First-principles data

1. fluorite-structured SrF2(111)–Sb(0001) interface: r2SCAN+rVV10 spacing 3.09 Å
2. Al3Y/amorphous Al2O3: r²SCAN (remark: a learned potential made the glass; this method failed a lab check: effective work function on HfO₂) effective work function 3.63 eV
3. Pd(110) (Fm-3m)/Ga2Te5(101) (I4/m) interface: r2SCAN+rVV10 shortest distance across 2.46 Å, interface dipole 0.0716 eV
4. W(100) (Im-3m)/KAlF4(001) (P4/mbm) interface: r2SCAN+rVV10 shortest distance across 3.31 Å, interface dipole 1.03 eV
5. MnS(100) (Fm-3m)/CuGaS2(110) (I-42d) heterojunction: r2SCAN+rVV10 with HSE06 band edges valence offset (film less substrate) -0.389 eV, conduction offset (film less substrate) 0.247 eV
6. BaBr2(001) (Pnma)/WS2(0001) (P63/mmc) interface, lattice match 2: r2SCAN+rVV10 work of separation 0.261 J/m², shortest distance across 3.25 Å, interface dipole 0.267 eV
7. Ir(111) (Fm-3m)/Pt(111) (Fm-3m) interface: r2SCAN+rVV10 work of separation 5.09 J/m², shortest distance across 2.73 Å, contact potential -0.275 eV
8. Cr2AlC(0001) (P63/mmc)/LaN(100) (Fm-3m) interface: r2SCAN+rVV10 shortest distance across 1.84 Å, interface dipole 2.52 eV
9. Y3TaO7(100) (C2221)/NaBr(110) (Fm-3m) heterojunction: r2SCAN+rVV10 with HSE06 band edges valence offset (film less substrate) -0.492 eV, conduction offset (film less substrate) -0.764 eV
10. Im-3m W(110) on P63/mmc MoS2(0001): r2SCAN+rVV10 with HSE06 band edges (remark: this method failed a lab check: a barrier's change between two metals on one substrate) electron barrier 0.697 eV, hole barrier 0.749 eV
11. GeO2(100) (P42/mnm)/ThOS(001) (P4/nmm) interface: r2SCAN+rVV10 work of separation 0.258 J/m², shortest distance across 3.13 Å, interface dipole 0.162 eV
12. PbTa on amorphous ZrO2: r²SCAN (remark: a learned potential made the glass) work function of the parted electrode 4.08 eV, unrelaxed work of separation 0.416 J/m²